DFT results

When atomic Al adsorbed on Al-terminated RuAl(100) is calculated with rev-vdW-DF2, the minimum Al-Al bond length between adsorbate and surface is 2.75 Å. We ran rev-vdW-DF2 on AlH(CH3) adsorbed on Al-terminated Al3Ta(110) and found that its minimum Al-Al bond length between adsorbate and surface is 2.63 Å, its shortest Al–Ta bond length between adsorbate and surface is 2.69 Å, its shortest H–Al bond length between adsorbate and surface is 1.74 Å, its r(Al–C) within the adsorbate is 1.97 Å, its r(C–H) within the adsorbate is 1.10 Å and its r(Al–H) within the adsorbate is 1.80 Å. We ran rev-vdW-DF2 on Al/Sc-terminated Al3Sc(111) with adsorbed AlBr2Cl and found that its minimum Al-Al bond length between adsorbate and surface is 2.62 Å, its shortest Al–Sc bond length between adsorbate and surface is 3.13 Å, its shortest Br–Sc bond length between adsorbate and surface is 2.81 Å, its shortest Br–Al bond length between adsorbate and surface is 3.00 Å, its max. Al-Br bond length (adsorbate) is 2.57 Å and its r(Al–Cl) within the adsorbate is 2.13 Å. We ran rev-vdW-DF2 on AlHCl2 on the Al-terminated (001) surface of θ-phase CuAl2 and found that its minimum Al-Al bond length between adsorbate and surface is 2.58 Å, its shortest Cl–Al bond length between adsorbate and surface is 2.47 Å, its shortest H–Al bond length between adsorbate and surface is 1.75 Å, its max. Al-Cl bond length (adsorbate) is 2.26 Å and its r(Al–H) within the adsorbate is 1.74 Å. When Al(N(CH3)2)3 adsorbed on Al-terminated γ-TiAl(110) is calculated with rev-vdW-DF2, the minimum Al-Al bond length between adsorbate and surface is 2.83 Å, the shortest Al–Ti bond length between adsorbate and surface is 2.94 Å, the shortest N–Al bond length between adsorbate and surface is 2.01 Å, the max. Al-N bond length (adsorbate) is 2.04 Å and the max. C-N bond length (adsorbate) is 1.48 Å. When AlH3 adsorbed on Al-terminated Al3Ti(110) is calculated with rev-vdW-DF2, the minimum Al-Al bond length between adsorbate and surface is 2.64 Å, the shortest Al–Ti bond length between adsorbate and surface is 2.79 Å, the shortest H–Al bond length between adsorbate and surface is 1.73 Å and the max. Al-H bond length (adsorbate) is 1.81 Å.